First-principles data

With r²SCAN with HSE06 band edges, we obtain for a sulfur monovacancy (V_S) in Hf2 N2 S1 (No. 71) an unpaired-electron count n_unp at a net charge of +2 of 0.00, an unpaired-electron count n_unp at a net charge of +1 of 1, an unpaired-electron count n_unp at a net charge of 0 of 0.00 and an unpaired-electron count n_unp at a net charge of -1 of 1.